Crystal, Symmetry, System, Functional, Remark, Surface energy [J/m2]
orthorhombic Ni2SnAs(1 1 0) slab, Pbcm, treated as non-magnetic, r2SCAN+rVV10, -, 1.36
triclinic Sm3Sc(HO2)(SeO4)4(OH)3·4H2O(0 0 1) slab, P1, -, r2SCAN+rVV10, -, 0.30
monoclinic Bi4Mg3Te9(1 0 -2) slab, C2/m, -, r2SCAN+rVV10, -, 0.42
aktashite (Cu6Hg3As4S12), -, (3-2-12) slab, DFT-r2SCAN, may be polar, 0.39
rhombohedral Dy7O9F3(11-20) slab, R3, -, DFT-r2SCAN, -, 1.24
Li3TaO4, Pmn21, (120) surface, DFT-r2SCAN, -, 0.57
monoclinic Y9Co8Ga2Al5(1 0 2) slab, Pm, -, DFT-r2SCAN, -, 1.13
trigonal NaAgSc2O4(01-14) slab, P-3m1, -, r2SCAN+rVV10, -, 1.25
tetragonal Ba4Nd2Cu5TaO14(0 0 1) slab, P4/mmm, -, DFT-r2SCAN, -, 1.33
Mg9Sb2Te6, P-42m, (103) surface, r2SCAN+rVV10, -, 0.53
tetragonal thorium monoselenide(1 0 3) slab, I4_1md, -, r2SCAN+rVV10, -, 1.17
rhombohedral K3Ca12Bi4Se3Br9(10-10) slab, R32, -, DFT-r2SCAN, -, 0.44